Computed values

1. B₂Ni₄O₂₅S₆ (#147): r2SCAN+U avg. Bader charge (Ni) 1.48 e, avg. Bader charge (B) 2.47 e, avg. Bader charge (S) 4.12 e, avg. Bader charge (O) -1.42 e
2. B₇NiSc₃ (#63): DFT-r2SCAN absorptive part of the interband relative permittivity at 3 eV 12, absorptive part of the interband relative permittivity at 5 eV 8.4